DFT results

Within r2SCAN+rVV10, MgZrTe2 (P63/mmc) is found to have a volumetric mass density of 6.20 g/cm³, an energy above the convex hull of competing phases of 163 meV atom⁻¹, a cohesive energy of the solid of 4.09 eV per atom and a N(EF) of 0.08 per eV per atom.

TlNi3ScHf3Te8 (Pm, monoclinic) was studied in r2SCAN meta-GGA, where its volumetric mass density equals 6.50 g/cm³, its energy above the convex hull of competing phases equals 31 meV atom⁻¹ and its cohesive energy of the solid equals 4.44 eV per atom.

Within r2SCAN meta-GGA, wurtzite CoO (P63mc) is found to have a volumetric mass density of 5.40 g/cm³ and a cohesive energy of the solid of 4.89 eV per atom. In the lab, CoO (Fm-3m) shows a density of 6.5 g/cm³ (298 K) and a cohesive energy of 911.8 kJ/mol (standard enthalpy of atomisation at 298 K).

ScS (P63/mmc) was studied in r2SCAN meta-GGA, where its volumetric mass density equals 3.60 g/cm³, its energy above the convex hull of competing phases equals -46 meV atom⁻¹, its cohesive energy of the solid equals 5.61 eV per atom and its N(EF) equals 0.39 per eV per atom. When ScS (Fm-3m) is measured, the density is 3.59 g/cm³ (pycnometry).

Y4Pd3Al (Pmm2) was studied in r2SCAN meta-GGA, where its volumetric mass density equals 6.31 g/cm³, its energy above the convex hull of competing phases equals 22 meV atom⁻¹ and its N(EF) equals 0.64 per eV per atom.

Within r2SCAN+rVV10, InGeP (Pmn21) is found to have a volumetric mass density of 4.93 g/cm³, an energy above the convex hull of competing phases of 29 meV atom⁻¹ and a cohesive energy of the solid of 3.62 eV per atom.

Within r2SCAN meta-GGA, BeHfN2 (P3m1, trigonal) is found to have a volumetric mass density of 8.61 g/cm³, an energy above the convex hull of competing phases of 154 meV atom⁻¹ and a cohesive energy of the solid of 6.38 eV per atom.

Within r2SCAN+rVV10, AgHg2GaTe4 (Pmn2_1, orthorhombic) is found to have a volumetric mass density of 6.98 g/cm³, an energy above the convex hull of competing phases of 6 meV atom⁻¹ and a cohesive energy of the solid of 2.44 eV per atom.